formula, case, functional, remark, log10(k/s⁻¹) from the adsorbed state at 150 °C, log10(k/s⁻¹) from the adsorbed state at 250 °C, log10(k/s⁻¹) from the adsorbed state at 350 °C
α-cristobalite SiO2(101) at a surface fluorine density of 4.9 nm⁻², "ligand transfer F* + Si(CH3)4 → CH3* + SiF(CH3)3, which hands CH3 to a top Si atom (originally bonded to 3 O and 1 F), 1.63 nm² supercell", transition-state theory on r2SCAN+rVV10, this method missed its lab check on barriers, -17.9, -12.2, -8.3